Computed values

At the r²SCAN ΔSCF on HSE06 geometries level, a Si atom (bonded to 1 N at 1.83 Å and 3 Si at 2.36 to 2.45 Å; bonded to the added N; 1.9 Å into the Si from the interface) at a Si dangling bond (backed by three Si, a model of the Pb1 centre) with N in place of the Si (charge 0; 1.2 Å into the Si from the interface) in a stack of (001)Si/SiO<sub>2</sub> structure (remark: atoms' shifts narrowly missed their lab check; one small model of the interface; the frozen core made Si's shifts 12% too large in test molecules) shows a ΔBE(Si 2p) vs. the interior mean of defect-free Si of 0.89 eV.